Computed values

r2SCAN run on La2CuGe3 in P-6m2 finished: relative spread of the superconducting gap over the Fermi surface (r2SCAN, with any SOC correction) = 115 %, defect-free London length λL calculated with r2SCAN, including the spin-orbit correction if any = 75 nm, ξ_clean (r²SCAN, incl. spin-orbit coupling correction, if any) = 101 nm, product λ⟨ω²⟩ of EPC constant and mean square phonon frequency in r2SCAN, with any SOC correction = 112 meV², α²F-weighted log-average phonon energy from r2SCAN, including any correction for SOC = 6.2 meV